Relaxed structures from a DFT study of interstitial Cu at the As core of the 30° Shockley partial in AlAs (F-43m)

They can include metastable forms and reference structures, such as a clean host or a free molecule. Learned potentials proposed many of the starting structures, and made any amorphous part.

The defect in the dipole's cell (Al288As288Cu, charge -3), relaxed in r2SCAN:
577
Lattice="21.4726 -19.6914 0.9582 20.3661 19.6914 -0.876 0 0 16.0645" pbc="T T T"
As 12.531 9.434 -0.354
Al 12.546 6.96 -0.291
As 26.483 9.407 -0.251
Al 28.786 10.261 -0.341
As 17.238 6.14 -0.192
As 24.205 6.129 -0.179
Al 19.558 6.948 -0.168
Al 26.515 6.954 -0.241
As 19.526 9.405 -0.186
Al 14.865 10.238 -0.243
Al 21.846 10.22 -0.189
As 14.878 12.7 -0.223
As 21.838 12.673 -0.158
Al 17.212 13.511 -0.155
Al 24.157 13.491 -0.203
As 21.966 2.849 -0.089
Al 17.304 3.68 -0.123
Al 24.272 3.673 -0.119
As 24.16 15.936 -0.13
As 17.262 15.969 -0.068
Al 19.597 16.799 -0.051
Al 22.084 0.391 0.027
Al 12.956 -2.877 0.198
Al 26.906 -2.875 0.231
As 10.667 -3.717 0.297
As 29.343 -6.965 0.405
Al 10.708 -6.161 0.375
As 31.686 -3.604 0.376
Al 31.669 -6.089 0.487
As 8.406 -6.993 0.554
Al 6.099 -2.912 0.641
Al 34.04 -2.82 0.827
Al 3.989 0.398 0.936
As 41.236 -0.429 1.068
Al 38.954 0.41 1.129
As 6.185 -0.536 1.234
As 34.198 -0.374 1.222
As 4.305 2.848 1.27
Al 6.704 3.57 1.529
Al 34.55 3.756 1.474
As 6.701 6.069 1.514
As 34.592 6.206 1.502
As 32.243 3.02 1.629
Al 9.03 6.925 1.617
Al 29.966 7.016 1.641
As 29.949 9.457 1.646
Al 11.355 10.265 1.632
As 13.738 6.15 1.739
As 11.489 2.847 1.764
Al 13.798 3.684 1.826
Al 27.733 3.682 1.824
As 20.728 6.13 1.846
As 27.676 6.141 1.76
Al 23.042 6.949 1.829
Al 16.062 6.959 1.805
As 16.038 9.421 1.776
As 23.008 9.403 1.815
Al 18.364 10.231 1.821
Al 25.323 10.226 1.766
As 25.311 12.674 1.792
As 30.075 -0.438 1.917
As 18.484 2.86 1.903
As 25.432 2.851 1.894
Al 20.795 3.672 1.908
As 18.369 12.691 1.853
Al 20.695 13.51 1.862
As 20.732 15.967 1.945
Al 23.058 16.807 1.907
As 9.458 -0.457 1.984
As 16.317 -0.414 2.033
As 23.262 -0.435 2.042
Al 11.717 0.392 2.027
Al 18.613 0.402 2.026
Al 25.564 0.394 2.007
As 18.765 -16.818 2.216
Al 21.093 -16 2.195
As 14.124 -3.694 2.212
As 21.082 -3.703 2.177
Al 16.422 -2.87 2.162
Al 23.399 -2.892 2.189
As 21.157 -13.536 2.268
Al 16.538 -12.687 2.306
Al 23.49 -12.732 2.3
As 23.504 -10.266 2.311
As 16.538 -10.232 2.317
Al 18.854 -9.425 2.288
As 18.826 -6.968 2.256
As 25.819 -6.997 2.323
Al 21.144 -6.162 2.256
Al 14.176 -6.147 2.292
As 28.096 -3.702 2.281
Al 9.512 -2.898 2.31
Al 30.416 -2.839 2.312
Al 32.203 0.669 2.298
Al 25.837 -9.464 2.379
Al 11.897 -9.421 2.403
As 11.873 -6.975 2.375
Al 28.142 -6.162 2.388
As 30.507 -10.282 2.508
As 32.84 -6.945 2.527
Al 7.258 -6.187 2.587
As 7.238 -3.756 2.627
Al 35.183 -6.157 2.733
As 35.231 -3.696 2.816
Al 37.586 -2.885 2.908
As 2.806 -0.42 2.933
Al 0.533 0.409 3.024
As 37.797 -0.43 3.116
Al 35.504 0.375 3.214
As 35.668 2.858 3.442
Al 33.437 7.025 3.523
As 7.936 2.796 3.586
As 31.114 6.26 3.646
Al 10.258 3.645 3.727
Al 31.151 3.828 3.668
As 10.226 6.121 3.652
Al 12.546 6.962 3.726
As 12.532 9.436 3.663
Al 28.791 10.25 3.672
As 28.897 2.856 3.821
As 17.238 6.14 3.826
As 24.206 6.129 3.835
Al 19.559 6.95 3.849
Al 26.516 6.959 3.773
As 19.529 9.408 3.831
As 26.483 9.41 3.763
Al 14.863 10.243 3.774
Al 21.85 10.228 3.828
As 14.872 12.708 3.795
Al 24.169 13.51 3.816
Al 8.229 0.337 3.933
As 21.963 2.848 3.926
As 14.989 2.867 3.861
Al 17.303 3.679 3.896
Al 24.267 3.672 3.895
As 21.849 12.683 3.859
Al 17.207 13.515 3.864
As 24.191 15.961 3.885
As 19.785 -0.424 4.046
As 26.693 -0.432 4.048
Al 15.146 0.408 4.027
Al 22.087 0.391 4.034
Al 28.994 0.378 3.963
As 17.25 15.973 3.957
Al 19.586 16.804 3.969
As 12.863 -0.422 4.068
As 22.241 -16.82 4.198
Al 17.61 -15.997 4.238
Al 24.596 -16.015 4.229
As 17.595 -3.692 4.18
As 24.58 -3.718 4.223
Al 12.957 -2.877 4.217
Al 19.903 -2.88 4.169
As 17.679 -13.53 4.301
As 24.651 -13.545 4.313
Al 20.001 -12.717 4.282
As 20.012 -10.253 4.297
Al 15.375 -9.412 4.329
Al 22.338 -9.448 4.314
As 15.346 -6.96 4.298
As 22.315 -6.986 4.277
Al 24.641 -6.18 4.316
Al 17.656 -6.147 4.258
As 10.672 -3.722 4.319
Al 26.898 -2.88 4.256
Al 26.996 -12.754 4.439
As 27.013 -10.277 4.407
As 13.063 -10.22 4.402
As 29.346 -6.959 4.422
Al 10.712 -6.165 4.392
As 31.699 -3.595 4.388
Al 29.342 -9.441 4.494
Al 31.674 -6.085 4.502
As 8.413 -7.005 4.57
Al 6.142 -2.882 4.695
Al 34.075 -2.852 4.83
Al 32.27 0.67 4.886
As 6.222 -0.452 5.046
Al 3.988 0.421 4.954
As 41.193 -0.424 5.094
Al 38.907 0.411 5.164
As 34.403 -0.442 5.255
As 4.291 2.87 5.279
Al 6.677 3.634 5.513
Al 34.572 3.763 5.47
As 6.688 6.112 5.508
As 34.599 6.212 5.51
As 32.285 3.001 5.649
Al 9.027 6.921 5.636
Al 11.353 10.262 5.649
Al 29.963 7.02 5.672
As 29.951 9.456 5.668
As 11.475 2.84 5.774
Al 13.786 3.678 5.846
Al 27.724 3.685 5.813
As 13.73 6.144 5.757
As 27.673 6.143 5.773
Al 23.043 6.947 5.844
Al 16.055 6.954 5.821
As 16.033 9.416 5.79
As 23.007 9.401 5.831
Al 18.361 10.227 5.837
Al 25.323 10.225 5.782
As 25.309 12.673 5.809
As 18.484 2.859 5.92
As 25.425 2.851 5.906
Al 20.795 3.67 5.926
As 20.728 6.128 5.863
As 18.368 12.685 5.866
Al 20.693 13.508 5.876
Al 23.058 16.805 5.918
As 9.437 -0.461 5.999
As 16.32 -0.415 6.05
As 30.273 -0.369 5.963
Al 18.616 0.401 6.041
Al 25.531 0.393 6.034
As 20.731 15.963 5.954
As 23.239 -0.439 6.062
Al 11.687 0.393 6.068
As 18.753 -16.818 6.235
Al 21.087 -16 6.217
As 14.126 -3.696 6.229
As 21.077 -3.705 6.193
Al 16.422 -2.871 6.178
Al 23.393 -2.894 6.207
As 21.156 -13.536 6.287
Al 16.543 -12.682 6.319
Al 23.493 -12.735 6.325
As 23.507 -10.266 6.332
As 16.538 -10.228 6.332
Al 18.854 -9.424 6.304
As 18.823 -6.967 6.272
As 25.829 -6.994 6.344
Al 21.141 -6.163 6.273
Al 14.177 -6.147 6.307
As 28.121 -3.681 6.295
Al 9.509 -2.891 6.331
Al 30.447 -2.801 6.325
Al 25.842 -9.466 6.406
Al 11.897 -9.419 6.421
As 11.875 -6.975 6.394
Al 28.153 -6.148 6.405
As 30.507 -10.285 6.526
As 32.836 -6.948 6.544
Al 7.256 -6.191 6.598
As 7.244 -3.765 6.657
Al 35.177 -6.159 6.759
As 35.215 -3.696 6.857
Al 37.566 -2.879 6.932
As 2.805 -0.427 6.93
Al 0.54 0.408 7.023
As 37.735 -0.418 7.165
Al 7.423 0.254 7.215
Al 35.447 0.44 7.297
As 7.833 2.735 7.509
As 35.664 2.9 7.469
Al 33.436 7.01 7.537
Al 10.194 3.554 7.734
Al 31.128 3.761 7.661
As 10.195 6.057 7.666
As 31.122 6.209 7.654
Al 12.517 6.929 7.743
As 12.519 9.411 7.678
Al 28.789 10.248 7.685
As 28.861 2.878 7.827
As 17.234 6.136 7.841
Al 26.514 6.951 7.79
As 19.523 9.402 7.846
As 26.483 9.403 7.778
Al 14.853 10.224 7.79
Al 21.843 10.219 7.843
As 14.871 12.689 7.809
Al 24.155 13.5 7.832
Al 29.024 0.428 7.913
As 21.966 2.847 7.944
As 14.983 2.862 7.876
Al 17.296 3.676 7.911
Al 24.271 3.671 7.913
As 24.204 6.127 7.852
Al 19.554 6.945 7.865
As 21.837 12.671 7.874
Al 17.204 13.504 7.876
As 24.171 15.94 7.901
As 26.725 -0.423 8.035
Al 15.136 0.403 8.041
As 17.252 15.963 7.962
Al 19.586 16.795 7.977
As 12.859 -0.424 8.088
As 19.781 -0.426 8.065
Al 22.082 0.39 8.058
As 22.242 -16.823 8.214
As 17.591 -3.693 8.198
As 24.586 -3.713 8.236
Al 12.947 -2.877 8.229
Al 19.899 -2.882 8.187
Al 17.615 -15.987 8.26
Al 24.603 -16.03 8.263
As 24.654 -13.559 8.338
As 17.679 -13.522 8.319
Al 20.002 -12.713 8.3
As 20.013 -10.25 8.313
Al 15.371 -9.416 8.346
Al 22.339 -9.446 8.332
As 15.342 -6.963 8.316
As 22.316 -6.983 8.292
Al 24.643 -6.176 8.332
Al 17.652 -6.149 8.275
As 10.666 -3.716 8.344
Al 26.905 -2.874 8.264
As 27.015 -10.301 8.434
As 13.059 -10.232 8.418
As 29.342 -6.966 8.439
Al 10.71 -6.154 8.407
As 31.685 -3.605 8.409
Al 27.006 -12.787 8.478
Al 29.338 -9.448 8.512
Al 31.668 -6.091 8.52
As 8.416 -7.014 8.575
Al 6.106 -2.855 8.691
Al 34.039 -2.821 8.86
Al 4.02 0.323 8.965
As 41.204 -0.433 9.088
As 6.245 -0.498 9.156
Al 38.934 0.412 9.157
As 34.198 -0.375 9.255
As 4.278 2.8 9.307
Al 6.675 3.489 9.53
Al 34.549 3.757 9.507
As 6.699 6.013 9.54
As 34.591 6.208 9.534
Al 9.017 6.897 9.645
As 32.242 3.02 9.662
Al 29.967 7.014 9.673
As 29.949 9.453 9.678
Al 11.348 10.253 9.663
As 11.452 2.795 9.785
As 13.722 6.129 9.769
As 27.676 6.14 9.792
Al 16.046 6.945 9.835
As 16.028 9.409 9.808
As 23.003 9.394 9.846
Al 25.318 10.216 9.795
As 25.306 12.659 9.82
As 18.481 2.856 9.934
As 25.432 2.85 9.926
Al 13.756 3.658 9.851
Al 20.792 3.669 9.94
Al 27.733 3.681 9.856
As 20.725 6.125 9.878
Al 23.039 6.942 9.86
Al 18.354 10.222 9.852
As 18.358 12.681 9.884
Al 20.684 13.5 9.89
Al 23.039 16.794 9.928
As 9.376 -0.494 9.953
As 30.075 -0.438 9.95
Al 25.563 0.393 10.039
As 20.714 15.955 9.972
As 16.315 -0.416 10.065
As 23.261 -0.436 10.074
Al 11.615 0.315 10.086
Al 18.609 0.399 10.057
As 18.761 -16.817 10.249
Al 21.091 -16 10.231
As 14.118 -3.694 10.246
As 21.08 -3.703 10.208
Al 16.415 -2.871 10.195
Al 23.397 -2.892 10.222
As 21.157 -13.536 10.303
Al 16.537 -12.686 10.338
Al 23.493 -12.738 10.341
As 23.505 -10.271 10.348
As 16.535 -10.231 10.349
Al 18.852 -9.425 10.321
As 18.824 -6.968 10.288
Al 21.142 -6.162 10.289
Al 14.172 -6.144 10.325
As 28.095 -3.704 10.314
Al 30.416 -2.84 10.345
Al 32.204 0.668 10.332
Al 25.84 -9.475 10.422
Al 11.895 -9.419 10.435
As 11.87 -6.975 10.409
As 25.82 -7.005 10.36
Al 28.142 -6.165 10.422
Al 9.526 -2.852 10.375
As 30.502 -10.302 10.539
As 32.836 -6.955 10.559
Al 7.259 -6.215 10.599
As 7.263 -3.807 10.618
Al 35.179 -6.163 10.765
As 35.227 -3.7 10.849
Al 37.582 -2.888 10.939
As 2.745 -0.437 10.937
Al 0.497 0.407 11.037
As 37.793 -0.433 11.151
Al 35.501 0.374 11.248
As 35.667 2.857 11.475
As 7.933 2.747 11.608
Al 33.435 7.025 11.555
Al 10.247 3.62 11.749
Al 31.151 3.829 11.702
As 10.22 6.102 11.681
As 31.112 6.261 11.681
As 12.527 9.427 11.694
Al 28.79 10.244 11.705
Al 12.537 6.951 11.756
Al 26.514 6.956 11.804
As 26.481 9.405 11.794
Al 14.858 10.237 11.805
As 14.868 12.703 11.827
Al 24.147 13.474 11.841
Al 8.256 0.283 11.943
As 14.979 2.862 11.884
As 28.897 2.856 11.854
Al 17.294 3.674 11.924
Al 24.266 3.67 11.927
As 17.232 6.133 11.855
As 24.205 6.126 11.867
Al 19.552 6.942 11.88
As 19.52 9.398 11.861
Al 21.84 10.211 11.858
As 21.829 12.661 11.888
Al 17.203 13.51 11.896
As 24.147 15.912 11.907
Al 28.993 0.378 11.995
As 21.962 2.847 11.957
As 17.246 15.97 11.989
Al 19.582 16.798 11.997
As 12.875 -0.429 12.096
As 19.786 -0.424 12.076
As 26.692 -0.432 12.08
Al 15.146 0.405 12.061
Al 22.087 0.39 12.066
As 22.238 -16.826 12.233
As 17.593 -3.692 12.212
Al 19.901 -2.88 12.201
Al 17.608 -15.997 12.271
Al 24.604 -16.038 12.264
As 17.678 -13.53 12.333
Al 20 -12.718 12.315
As 20.011 -10.254 12.329
Al 22.336 -9.449 12.347
As 15.343 -6.96 12.331
As 22.313 -6.986 12.309
Al 24.64 -6.181 12.348
Al 17.653 -6.147 12.29
As 24.579 -3.719 12.255
Al 12.951 -2.878 12.257
Al 26.897 -2.881 12.288
As 24.655 -13.566 12.352
As 27.019 -10.315 12.444
As 13.06 -10.22 12.435
Al 15.373 -9.411 12.362
Al 10.709 -6.173 12.433
As 10.675 -3.741 12.365
As 31.698 -3.598 12.42
Al 27.012 -12.806 12.479
Al 29.34 -9.453 12.524
As 29.345 -6.969 12.453
Al 31.671 -6.09 12.533
As 8.409 -7.014 12.598
Al 6.097 -2.987 12.628
As 6.124 -0.585 12.715
Al 34.075 -2.853 12.863
Al 3.968 0.389 12.919
Al 32.272 0.669 12.92
As 41.19 -0.429 13.127
Al 38.906 0.408 13.2
As 34.405 -0.444 13.291
As 4.309 2.827 13.316
Al 34.571 3.762 13.502
As 34.599 6.211 13.543
Al 6.71 3.538 13.562
As 6.704 6.043 13.562
As 32.284 3 13.682
Al 9.029 6.912 13.663
Al 29.961 7.023 13.707
As 29.947 9.461 13.706
Al 11.352 10.26 13.679
As 11.477 2.837 13.806
Al 27.724 3.685 13.846
As 13.732 6.144 13.786
As 27.672 6.144 13.807
As 16.034 9.416 13.822
Al 25.322 10.22 13.814
As 25.306 12.666 13.838
As 18.483 2.858 13.948
As 25.424 2.852 13.939
Al 13.787 3.676 13.87
As 20.727 6.127 13.893
Al 23.042 6.944 13.876
Al 16.056 6.954 13.851
As 23.005 9.397 13.862
Al 18.361 10.226 13.868
As 18.366 12.684 13.898
Al 20.692 13.503 13.906
Al 23.056 16.788 13.942
As 30.272 -0.37 13.994
Al 20.794 3.67 13.956
As 20.727 15.961 13.985
As 9.409 -0.448 14.079
As 16.33 -0.415 14.08
As 23.238 -0.438 14.094
Al 11.683 0.378 14.075
Al 18.623 0.402 14.073
Al 25.531 0.394 14.066
Al 21.087 -16.003 14.246
As 21.077 -3.704 14.225
Al 16.424 -2.871 14.213
Al 23.392 -2.893 14.238
As 18.753 -16.819 14.267
As 21.156 -13.538 14.32
Al 18.852 -9.424 14.336
As 18.823 -6.967 14.303
Al 21.14 -6.161 14.304
Al 14.177 -6.149 14.343
As 14.129 -3.698 14.265
As 28.121 -3.683 14.325
Al 16.542 -12.683 14.351
Al 23.493 -12.737 14.352
As 23.507 -10.269 14.361
As 16.537 -10.229 14.364
Al 25.845 -9.474 14.43
As 11.876 -6.982 14.432
As 25.83 -7 14.373
Al 28.153 -6.151 14.435
Al 9.503 -2.889 14.351
Al 30.446 -2.802 14.357
Al 11.897 -9.425 14.458
As 30.505 -10.292 14.556
As 32.835 -6.949 14.576
Al 7.254 -6.196 14.623
As 7.228 -3.764 14.65
Al 35.177 -6.159 14.791
As 35.217 -3.697 14.89
Al 37.569 -2.879 14.967
Cu 5.995 -0.546 15.006
As 2.827 -0.434 14.952
Al 0.546 0.406 15.05
As 37.743 -0.42 15.205
Al 35.452 0.439 15.332
As 35.665 2.899 15.502
As 7.939 2.786 15.646
Al 33.437 7.007 15.57
Al 31.127 3.761 15.693
As 10.225 6.114 15.702
As 31.122 6.209 15.687
Al 10.266 3.637 15.778
Al 29.024 0.428 15.945
As 14.991 2.868 15.905
As 28.861 2.879 15.86
Al 8.164 0.338 16.047
As 12.877 -0.423 16.098
As 19.785 -0.424 16.1
As 26.725 -0.423 16.066
Al 15.156 0.41 16.068
As 22.251 -16.825 16.244
As 17.596 -3.694 16.231
Al 19.903 -2.881 16.22
Al 17.615 -15.988 16.292
Al 24.612 -16.028 16.278
Al 20.001 -12.713 16.33
As 20.013 -10.25 16.344
As 15.345 -6.965 16.349
As 22.316 -6.982 16.322
Al 17.654 -6.15 16.308
As 24.586 -3.712 16.266
As 24.656 -13.558 16.364
As 17.679 -13.523 16.35
Al 15.373 -9.418 16.379
Al 22.338 -9.445 16.36
Al 24.643 -6.175 16.359
Al 27.009 -12.787 16.497
As 27.017 -10.301 16.46
As 13.061 -10.235 16.452
Al 29.339 -9.446 16.54
